DFT results

| Formula | Symmetry | Method | Remark | Mixing energy relative to NaN3 and KN3 in the C2/m structure [meV atom⁻¹] |
|---|---|---|---|---|
| K2NaN9 | No. 12 | r2SCAN+rVV10 | doubtful: it includes the strain energy of another functional's geometry | 5.897 |